{"compound": "pristine RuAl(110)", "system": "surface Ru atom (bonded to 6 Al and 4 Ru, and to 2 C of the adsorbate; 0.1 Å above the adsorbate-free surface's top heavy atom; one of 2 alike) beside intact adsorbed HfCp(NMe2)3, surface coverage 1.00 nm⁻²", "method": "r²SCAN on r²SCAN+rVV10 geometries", "remark": "partly dissociated, with a bond stretched by over 18%; at best metastable, as a reacted form is lower", "ground-state partial charge on Ru from Bader analysis [e]": -1.52, "Bader charge on Ru in the core-hole state, including the charge of the hole [e]": -1.43}
{"compound": "bare Ru(0001)", "system": "surface Ru atom (bonded to 9 Ru, and to Ti of the adsorbate; level with the adsorbate-free surface's top heavy atom) beside the adsorbed product of the step TiCl4 → TiCl3* + Cl*, coverage 0.99 per nm²", "method": "r²SCAN on r²SCAN+rVV10 geometries", "remark": "the product may have lower forms", "ground-state partial charge on Ru from Bader analysis [e]": -0.34, "Bader charge on Ru in the core-hole state, including the charge of the hole [e]": -0.59}